Simulation summary

Q: What does r2SCAN give for a 2D sheet of PdTe2 (ε_biax = +2% in plane) (remark: without LO-TO splitting)?
A: The maximum zone-center phonon frequency (no LO-TO splitting) is 210 cm⁻¹.

Q: What does MACE-MPA-0 (machine-learned potential) give for PtMoSi (space group No. 216) (remark: without LO-TO splitting)?
A: The maximum zone-center phonon frequency (no LO-TO splitting) is 235 cm⁻¹.